First-principles data

crystal & symmetry & method & permittivity at 633 nm (ε1) & permittivity at 633 nm (ε2) \\
\hline
La2CoCu & P4/mmm & r²SCAN & 4.8 & 15 \\